Calculations on triclinic ScRbGeBr3Cl3 in P1, no. 1 with DFT-LDA (remark: doubtful: it includes the strain energy of another functional's geometry) yield a formation enthalpy of -1.7 eV atom⁻¹.

With r²SCAN, we obtain for rhombohedral AlCuRu4Mo2 in R-3m, no. 166 a near-Fermi-level density of states (DOS, window half-width ≈ 0.2 eV) of 0.227 states/eV per atom.

With DFT-LDA, we obtain for cubic IrSnNb6 in Pm-3, no. 200 an atomic volume of 17 A^3/atom.

With GFN1-xTB (tight binding), we obtain for tetragonal Al4NPAs2 in P-42m, no. 111 (+2% biaxial strain in the (001) plane, other dimensions held) a strain energy of 7.291 meV/atom and an average in-plane stress (σxx + σyy)/2 (tensile > 0) of 2.935 GPa.

Calculations on monoclinic La4PAsSb2 in P2/m, no. 10 (+1% uniaxial strain along [001], other dimensions held) with r²SCAN yield a lowest optical phonon frequency at Γ (imaginary shown as negative) of 69.70 1/cm.

Calculations on NaAlS2 in P-3m1 with GGA-PBEsol yield a lowest optical phonon frequency at Γ (imaginary shown as negative) of 135.3 1/cm, an average lattice thermal conductivity at room temperature of 6.839 W m⁻¹ K⁻¹, a lattice thermal conductivity perpendicular to the c axis at room temperature of 8.523 W m⁻¹ K⁻¹, a c-axis lattice thermal conductivity at room temperature of 3.471 W m⁻¹ K⁻¹ and a directionally averaged lattice thermal conductivity at room temperature without isotope scattering of 6.868 W m⁻¹ K⁻¹.

With PET-MAD-S 1.6 (machine-learned potential), we obtain for hexagonal Sc5C3N in P63mc, no. 186 an elastic stiffness coefficient c44 of 77.58 GPa, a Voigt-Reuss-Hill Poisson ratio ν_VRH of 0.300, a longitudinal sound velocity vl (polycrystalline) of 7.626 km s⁻¹, a transverse acoustic velocity vT in polycrystalline form of 4.077 km s⁻¹ and a Debye temperature derived from elastic moduli of 542.8 K.

With GGA-PBEsol, we obtain for La4YLiS8 in I-4 a bulk modulus K of 72 GPa.

Calculations on monoclinic NiCa2N2 in C2/m, no. 12 with MACE-MPA-0 (machine-learned potential) yield a lowest optical phonon frequency at Γ (imaginary shown as negative) of 108.0 1/cm.

With DFT-LDA, we obtain for trigonal ScLi2RbSb2 in P-3m1, no. 164 (remark: without LO-TO splitting) a highest phonon wavenumber at q = 0 (without LO–TO splitting) of 446 1/cm.

With GGA-PBEsol, we obtain for Cs2CuAuBr6 in I4/mmm a lowest optical phonon frequency at Γ (imaginary shown as negative) of 34.83 1/cm.

With r2SCAN+rVV10, we obtain for tetragonal Al5Co4Ru in P4/mmm, no. 123 an atomic volume of 12 A^3/atom.

Calculations on CuAl2-type Fe2B with RPA@PBEsol (remark: doubtful: it includes the strain energy of another functional's geometry) yield a formation enthalpy of -0.3 eV atom⁻¹. In the lab, Fe2B (I4/mcm) shows a formation enthalpy of -17 kcal/mol (298 K).

With HSE12s, we obtain for monoclinic Sc5Y3Sr4O16 in Pm, no. 6 a CBM effective mass of 0.76 m0.

With PET-OMat-S (machine-learned potential), we obtain for monoclinic GaFe5 in C2/m, no. 12 (+2.4% uniaxial strain along [010], other dimensions held) a strain energy of 5.489 meV/atom and a uniaxial stress σ (positive in tension) of 5.996 GPa.

With GGA-PBEsol, we obtain for orthorhombic Cu2Ca3O5 in Immm, no. 71 a formation enthalpy of -2.1 eV atom⁻¹.